{"formula": "the aqueous equilibrium [Ru(C6H4O2)2(H2O)2]⁻ ⇌ [Ru(C6H4O2)2(OH)(H2O)]²⁻ + H⁺", "case": "ligand, in any protonation state: catecholate", "xc": "r²SCAN-D4/SMD//B3LYP-D4 with no outer waters and a literature proton hydration energy", "remark": "the same calculation in ωB97M-V/SMD missed its lab check; the method's mean absolute error on like measurements is 4.0 log units", "acid ionization constant (pK_a) at 25 °C": 10.8}
{"formula": "ionization of [Hf(C₃H₂O₄)(H₂O)₆]²⁺ in water to H⁺ and the conjugate base [Hf(C₃H₂O₄)(OH)(H₂O)₅]⁺", "case": "ligand, in any protonation state: malonate", "xc": "ωB97M-V/SMD//B3LYP-D4 with no outer waters and a literature proton hydration energy", "remark": "this method missed its lab check; the method's mean absolute error on like measurements is 4.1 log units", "acid ionization constant (pK_a) at 25 °C": -1.7, "standard Gibbs energy of reaction (ΔrG°) at 25 °C [kJ/mol]": -9.8}
{"formula": "aqueous deprotonation reaction [Au(HSO₄)(OH)(H₂O)₂]⁺ → [Au(SO₄)(OH)(H₂O)₂] + H⁺", "case": "ligand, in any protonation state: sulfate", "xc": "r²SCAN-D4/SMD//B3LYP-D4 with no outer waters and a literature proton hydration energy", "remark": "the same calculation in ωB97M-V/SMD missed its lab check; the method's mean absolute error on like measurements is 4.0 log units", "acid ionization constant (pK_a) at 25 °C": -10.2}
{"formula": "aqueous deprotonation reaction [Ru(C₂H₄NO₂)(H₂O)₄]⁺ → [Ru(C₂H₄NO₂)(OH)(H₂O)₃] + H⁺", "case": "ligand, in any protonation state: glycinate", "xc": "DLPNO-CCSD(T)/CBS//B3LYP-D4 plus ωB97M-V/SMD solvation with no outer waters and a literature proton hydration energy", "remark": "the same calculation in ωB97M-V/SMD missed its lab check; the method's mean absolute error on like measurements is 4.4 log units", "acid ionization constant (pK_a) at 25 °C": 12.9}